Task: estimate the r2SCAN+rVV10 shifted to the HSE06 gap result for MgPbCa₂Br₈ (No. 10).
Answer: E_onset (direct absorption, α = 1/μm) 4.67 eV, theoretical energy difference ΔE (absorption onset minus band gap) 0.41 eV, E_onset (direct absorption, α = 10/μm) 4.82 eV, optical absorption coefficient for vertical transitions at a wavelength of 589 nm 0.00 per μm and theoretical maximum power conversion efficiency of a 0.5 μm thick solar cell from direct absorption 0.0 %